Calculated properties

Crystal  Symmetry  Case  Functional  Result
FePbF6  R-3, no. 148  on the lattice of FeSnF6  r2SCAN meta-GGA  lowest optical-branch frequency at the BZ center (negative for an imaginary mode) 93.25 1/cm
NiZnGe  P4/nmm, no. 129  -  MACE-MPA-0 (machine-learned potential)  lowest optical-branch frequency at the BZ center (negative for an imaginary mode) 86.38 1/cm
Cs3H2F  Immm  +1.5% biaxial strain in the (001) plane, other dimensions held  r2SCAN meta-GGA  lowest optical-branch frequency at the BZ center (negative for an imaginary mode) 37.60 1/cm; average high-frequency dielectric constant 2.643; direction-averaged n(0) 1.626
YCuS2  R-3m, no. 166  -  r2SCAN meta-GGA  lowest optical-branch frequency at the BZ center (negative for an imaginary mode) 72.71 1/cm; average high-frequency dielectric constant 5.265; direction-averaged n(0) 2.295; optical anisotropy Δn (ne − no) 0.193